Simulation summary

[spin-polarised G0W0@r2SCAN] Co2FeO4 [Imma, no. 74], start: r²SCAN: energy separation from the CBM up to the lowest empty d state in one-shot GW on r2SCAN = 0.00 eV
[spin-polarised G0W0@r2SCAN] ZrVO4 [P2/c], start: r²SCAN: energy separation from the CBM up to the lowest empty d state in one-shot GW on r2SCAN = 0.00 eV
[spin-polarised G0W0@r2SCAN] BaSrFe4O8 [P-31m, no. 162], start: r²SCAN: energy separation from the CBM up to the lowest empty d state in one-shot GW on r2SCAN = 0.00 eV
[spin-polarised G0W0@r2SCAN] NbSiO4 [I41/amd, no. 141], start: r²SCAN: energy separation from the CBM up to the lowest empty d state in one-shot GW on r2SCAN = 0.00 eV
[spin-polarised G0W0@r2SCAN] Rb2NiO2 [I4/mmm, no. 139], start: r²SCAN: energy separation from the CBM up to the lowest empty d state in one-shot GW on r2SCAN = 0.00 eV
[spin-polarised G0W0@r2SCAN] inverse trirutile Cr2WO6 [P42/mnm], start: r²SCAN: energy separation from the CBM up to the lowest empty d state in one-shot GW on r2SCAN = 0.00 eV